Calculated properties

Crystal; System; Theory; Remark; Segregation energy from substitutional solution in bulk ruthenium (negative when the solute is bound) [eV]
Ni in hcp Ru at the symmetric tilt grain boundary with boundary plane (11-23) and rotation axis [1-100]; solute swapped for a Ru atom 1.7 Å from the plane of the boundary, one per 0.83 nm² of boundary area; r2SCAN; this method missed its lab check; -0.31